DFT results

r2SCAN run on SrO (space group Fm-3m), (110) cleavage, cleavage across an interplanar gap of 1.82 Å, exposing Sr and O atoms on each side finished: cleavage stress σ at an opening of 0.15 Å (unrelaxed) = 7.78 GPa, cleavage stress σ at an opening of 0.3 Å (unrelaxed) = 12.7 GPa, cleavage stress σ at an opening of 0.45 Å (unrelaxed) = 15.5 GPa, cleavage stress σ at an opening of 0.6 Å (unrelaxed) = 16.7 GPa, cleavage stress σ at an opening of 0.68 Å (unrelaxed) = 16.8 GPa, cleavage stress σ at an opening of 0.8 Å (unrelaxed) = 16.6 GPa